DFT results

compound & symmetry & case & method & result \\
\hline
Mn6Co5Ge & Cmmm & - & r2SCAN meta-GGA & density of states within about 0.4 eV of the Fermi level 0.609 states/eV per atom; spin polarisation near the Fermi level 43.24 %; largest spin moment on one atom 3.150 μB \\
Ir8Ni3 & C2/m & - & MS0 & density of states within about 0.4 eV of the Fermi level 1.129 states/eV per atom \\
PtNi3Al4 & I4/mmm & Cd substituting for Al, 1 in 16 & GGA-PBEsol & density of states within about 0.4 eV of the Fermi level 0.451 states/eV per atom \\
LaPd$_{7}$ & No. 225 & neutral lanthanum self-interstitial, 32-atom cell & HSE06 hybrid DFT & density of states within about 0.4 eV of the Fermi level 0.339 states/eV per atom \\